DFT results

r2SCAN+U gives Bi2MnSbO8 [Cmmm] an average partial charge on bismuth by Bader partitioning of 2.33 e, an average partial charge on manganese by Bader partitioning of 1.82 e, an average partial charge on antimony by Bader partitioning of 3.03 e and an average partial charge on oxygen by Bader partitioning of -1.19 e.
r2SCAN predicts that MoP [P-6m2] has a 4d-projected electron count per Mo site in the occupied bands of 5.5, an occupied Mo 4d band center relative to the Fermi level of -3.35 eV, a 3p-projected electron count per P site in the occupied bands of 3.4 and an occupied P 3p band center relative to the Fermi level of -4.90 eV.
r2SCAN gives Rb2PrPuO6 [Fm-3m] (remark: 4f levels left out) a calculated bandgap of 2.2 eV.
r2SCAN+rVV10 predicts that AgOs2F12 [P-1] has an Ag-projected spin moment magnitude from a calculation with spin-orbit coupling of 0.24 μ_B, an Os-projected spin moment magnitude from a calculation with spin-orbit coupling of 1.15 μ_B and a total spin magnetization with SOC of 4.83 μB per formula unit.
r2SCAN predicts that Na2Cu2MgSe4 [C2/m] has an E_form of -0.8 eV atom⁻¹.
r2SCAN predicts that Ba2BiSbO6 [Fm-3m] has a 5s-projected electron count per Sb site in the occupied bands of 0.7, a normalized first moment of the occupied Sb 5s projected density of states about the VBM of -8.47 eV, a 5p-projected electron count per Sb site in the occupied bands of 1.1, a normalized first moment of the occupied Sb 5p projected density of states about the VBM of -5.19 eV, a 2p-projected electron count per O site in the occupied bands of 5.2 and a normalized first moment of the occupied O 2p projected density of states about the VBM of -2.90 eV.
r2SCAN+rVV10 predicts that C6H8CdN10O2 [Fdd2] has a closest N–H contact distance of 1.04 angstrom, a closest C–H contact distance of 1.09 angstrom, a closest C–O contact distance of 1.23 angstrom, a N–N nearest-neighbor distance of 1.29 angstrom, a closest C–N contact distance of 1.33 angstrom and a closest Cd–N contact distance of 2.25 angstrom.
HSE06 predicts that ErCrTeO6 [P-31c] (remark: 4f levels left out) has a calculated minimum direct band gap of 4.67 eV and a calculated E_g (with SOC) of 4.47 eV.
r2SCAN predicts that TiPt6Zn5 [C2/m] has an E_form of -0.7 eV atom⁻¹.
r2SCAN predicts that Zr2Zn3Al [Fmmm] has a reflection dip wavelength λ_dip of 400 nm and a reflectivity at the dip of 38 %.
r2SCAN+rVV10 predicts that C6PF15 [R-3] has an average Bader volume of C of 4.1 Å3, an average Bader volume of P of 18.5 Å3 and an average Bader volume of F of 14.5 Å3.
r2SCAN predicts that K3Cr11S18 [C2/m] has a calculated volume deformation potential of the minimum direct band gap of 0.84 eV, a logarithmic volume derivative of the magnetic moment of 0.32 and a B of 58.1 GPa.
r2SCAN+U gives Pr2ZnMnO6 [C2/m] a mean atomic volume of 12 A^3/atom.
r2SCAN predicts that silver chromate [I-42m] has a valence-band separation E_v1 − E_v2 of 0.13 eV.
r2SCAN+rVV10 gives C12H14N2O2S [P21] an average electron effective mass of 2.40 m_e.
r2SCAN gives TiTaNi6 [P-6m2] an unsigned quadrupole coupling constant (QCC) of Ta of 913 MHz and a highest NQR transition frequency for Ta of 196 MHz.
r2SCAN predicts that Ag9ZnIn2 [P4/mmm] has an average Bader volume of Ag of 18.0 Å3, an average Bader volume of Zn of 14.0 Å3 and an average Bader volume of In of 18.3 Å3.
r2SCAN predicts that MnCu2Au5 [Pbam] has a Mn-projected spin moment magnitude from a calculation with spin-orbit coupling of 4.18 μ_B.
r2SCAN predicts that Ca2NiGa3 [Cm] has a C46 of 11.5 GPa.
r2SCAN predicts that CaAuIn4 [Cmcm] has an EFG V_zz (Ca) of 1.90 ×10²¹ V/m², an asymmetry parameter η of the Ca EFG tensor of 0.34, an unsigned quadrupole coupling constant (QCC) of Ca of 1.87 MHz and a highest NQR transition frequency for Ca of 0.397 MHz.
r2SCAN+rVV10 predicts that Ag3IrBr8 [R-3m] has an imaginary part of the interband dielectric function at 3 eV of 0.83 and an imaginary part of the interband dielectric function at 5 eV of 3.3.
r2SCAN predicts that MgIr2Si [Fm-3m] has a calculated E_g (with SOC) of 0.00 eV.
r2SCAN+U+rVV10 predicts that HgFeBr4 [P-42c] has an energy separation to the next valence band of the same spin of 0.69 eV.
r2SCAN+SOC predicts that Ca3Mg5Si8O24 [P1] has a SOC-induced valence-band spin splitting of 1 meV and a conduction-band spin splitting Δ_c of 0.00 meV.